{"compound": "K3Cr2Cl9", "space_group": "P63/m", "method": "r2SCAN+U+rVV10", "n(K 3p) per atom summed over filled states": 6.0, "K 3p-band center vs. VBM (occupied states) [eV]": -11.71, "n(Cr 3d) per atom summed over filled states": 4.5, "Cr 3d-band center vs. VBM (occupied states) [eV]": -2.00, "n(Cl 3p) per atom summed over filled states": 5.5, "Cl 3p-band center vs. VBM (occupied states) [eV]": -1.81}
{"compound": "Rh₄Si₃Sb", "space_group": "Pm", "method": "r2SCAN", "n(Rh 4d) per atom summed over filled states": 8.4, "EF-referenced center of mass of the occupied Rh 4d partial DOS [eV]": -3.00, "n(Si 3p) per atom summed over filled states": 2.6, "EF-referenced center of mass of the occupied Si 3p partial DOS [eV]": -3.89, "n(Sb 5s) per atom summed over filled states": 1.5, "EF-referenced center of mass of the occupied Sb 5s partial DOS [eV]": -10.30}